Within r2SCAN with half a core hole, an O atom (neighbours Ga at 1.83 Å (which has 4 O), In at 1.99 Å (4 O), Zn at 2.04 Å (4 O); 2.85 Å from the defect) at an O vacancy (charge 0; the missing O was bonded to 2 In and 1 Zn; nearest metals In at 1.8 Å, Zn at 2.1 Å, In at 2.5 Å, Ga at 3.1 Å and Ga at 3.6 Å) in amorphous InGaZnO4 of low density (5.24 g/cm³) (1 eV broadening, energy scale calibrated to ZnO's measured peak) (remark: such values missed their lab check; a learned potential made the glass) is found to have an oxygen K-edge XAS onset (0.25 Mb cross-section threshold) of 530.81 eV, a normalized first moment of the O K-edge XAS spectrum over 528–548 eV of 538.71 eV, an O K-edge XANES peak energy (peak 1 of 4) of 531.5 eV, a hν at the 2nd of 4 O K-edge absorption maxima of 535.7 eV, an O K-edge XAS peak energy E_peak (3rd of 4) of 538.8 eV and an O K-edge NEXAFS peak position (4th of 4) of 540.9 eV.